Calculated properties

[r2SCAN+rVV10] monoclinic MgGaTe3 [#11]: luminous transmittance of a 10 nm thick film = 67 %
[DFT-r2SCAN] tetragonal NbMnIr2 [#123]: zz component of the Ir electric-field-gradient tensor in its principal axis system = 10.8 ×10²¹ V/m², EFG asymmetry parameter η at the Ir site = 0.05, absolute value of the nuclear quadrupole coupling constant of iridium = 212 MHz, highest Ir NQR frequency = 106 MHz
[r2SCAN + SOC] trigonal ordered W0.5Mo0.5Se2 [#164], free holes (remark: The undoped crystal's own electrons and holes change the coefficient by 10 μV/K or more up to 10¹⁸ per cm³ at 900 K, and the second set's often at heavier doping and lower temperature too. Those values hang on the gap, and on giving electrons and holes the same relaxation time. r2SCAN usually makes a gap too narrow. HSE06 gives these bands a gap of 1.31 eV): maximum S²σ/τ at 300 K for abs(S) ≥ 100 μV/K = 5.6 ×10¹⁰ W/(m K² s)
[r2SCAN with HSE06 band edges] TaSi2/InGaP2 (001) contact (remark: this method failed a lab check: a barrier's change between two contacts on one III–V crystal; this method failed a lab check: a barrier's change between two nitrides or other such compounds on Si or Ge): electron Schottky barrier = 0.86 eV, hole Schottky barrier = 0.88 eV
[r2SCAN with HSE06 band edges] tetragonal Sr2ZnN2 [#139], O_N center, in the growth regime where the defect forms most readily (remark: further charges may be stable): formation energy in the +1 charge state with the Fermi level at the valence band maximum = -0.16 eV
[r2SCAN with HSE06 band edges] trigonal CaTiTeO6 [#149], Al_Ti center, in the growth regime where the defect forms most readily: defect formation energy with EF halfway between the VBM and CBM = 0.86 eV
[r2SCAN + SOC] hexagonal tungsten(IV) selenide [#187], conduction-band electrons (remark: The undoped crystal's own electrons and holes change the coefficient by 10 μV/K or more up to 10¹⁸ per cm³ at 900 K, and the second set's often at heavier doping and lower temperature too. Those values hang on the gap, and on giving electrons and holes the same relaxation time. r2SCAN usually makes a gap too narrow. HSE06 gives these bands a gap of 1.46 eV): peak thermoelectric power factor per relaxation time at 300 K = 15 ×10¹⁰ W/(m K² s), peak thermoelectric power factor per relaxation time at 600 K = 49 ×10¹⁰ W/(m K² s), peak thermoelectric power factor per relaxation time at 900 K = 82 ×10¹⁰ W/(m K² s)
[r2SCAN+rVV10 with HSE06 band edges] Fm-3m PbSe(100) on P42/mnm GeO2(100) (remark: this method missed its lab check): conduction-band edge of the film above that of the substrate = 0.53 eV
[DFT-r2SCAN] orthorhombic Ca5NbN4F2 [#38]: me* = 1.00 mₑ
[DFT-r2SCAN] SrFe2AsP [I4mm]: antiferromagnetic-to-paramagnetic transition temperature = 290 K, smallest spin wave velocity = 34 km/s
[r2SCAN with HSE06 band edges] o-hafnium(IV) oxide [#29], Pd_Hf center, in the growth regime where the defect forms most readily: formation energy in the -4 charge state with the Fermi level at the valence band maximum = 15.30 eV
[DFT-r2SCAN] monoclinic Fr2NaAu2 [#15], 197Au Mössbauer effect: Mössbauer quadrupole splitting of gold = -1.67 mm/s, zz component of the Au electric-field-gradient tensor in its principal axis system = -14.8 ×10²¹ V/m², EFG asymmetry parameter η at the Au site = 0.62
[r2SCAN+rVV10] bilayer with Bi2Te2S on top of PtO2: interfacial dipole = -0.311 eV
[r2SCAN + SOC] VNi4Al3 [P4/mmm]: MAE per unit volume = 0.067 MJ/m³, magnetocrystalline energy = 0.039 meV per magnetic atom
[r2SCAN+rVV10] orthorhombic Ba2AgP3 [#69]: ωp = 1.96 eV, RMS Fermi velocity = 3.64 ×10⁵ m/s, product of resistivity and mean free path = 52.1 ×10⁻¹⁶ Ω m², min. plasma freq. = 1.30 eV, maximum plasma frequency = 2.29 eV, resistivity–mean free path product along the best axis = 42.7 ×10⁻¹⁶ Ω m²
[r2SCAN with HSE06 band edges] monoclinic BaAlNbO5 [#15], W_Nb center, in the growth regime where the defect forms most readily: defect formation energy with EF halfway between the VBM and CBM = -0.70 eV
[DFT-r2SCAN] tetragonal NiPd6Zn [#123]: (ρλ)_max (worst transport axis) = 8.92 ×10⁻¹⁶ Ω m², spin polarization of the current = 35 %
[r2SCAN + SOC] tetragonal CrRhIr [#107]: MAE per unit volume = 2.16 MJ/m³, magnetocrystalline energy = 0.55 meV per magnetic atom
[DFT-r2SCAN] hexagonal HoHSe [#187]: percent area of the most intense Raman band = 96
[r2SCAN with HSE06 band edges] Y2Si2O7 [P21/m], V on Y's site (remark: further charges may be stable): PL band width W(300 K) for hole capture by the -1 state = 0.73 eV
[DFT-r2SCAN] hexagonal Ba3MgRu2O9 [#194] (remark: With all its spins parallel, the crystal lies 276 meV per spin above this order in r2SCAN, which is far more than in the model. So its spins don't follow the model, and none of these values can be relied on): antiferromagnetic-to-paramagnetic transition temperature = 124 K, T_ord (mean field) = 277 K, paramagnetic Curie–Weiss temperature = -376 K, magnon bandwidth W = 63 meV, maximum magnon propagation speed = 34 km/s
[DFT-r2SCAN] Be2TeS [I-42d] (remark: signs depend on the cell's orientation): electro-optic coefficient r41 = -0.33 pm/V
[r2SCAN+rVV10 with HSE06 band edges] PbS (110)/CuAlTe2 (110) (remark: this method missed its lab check): conduction-band edge of the film above that of the substrate = -1.90 eV
[r2SCAN with HSE06 band edges] monoclinic calcium metavanadate [#12], La_Ca center (remark: further charges may be stable): (+1/0) CTL above the VBM = 3.54 eV, (+1/0) CTL below the CBM = 0.97 eV